Simulation summary

H_i in amorphous InGaZnO4 with a low mass density of 5.53 g/cm³, independent structural model 5 with 168 atoms; HSE06 + transition-state theory with r2SCAN prefactors (remark: a learned potential made the glass; the activation energy is too high, to judge by measurements); Ea(D) of the defect (q = +1, 100–400 °C) 1.45 eV; log10 of the diffusion pre-exponential factor D0 in cm²/s, charge state +1, 100 to 400 °C -1.7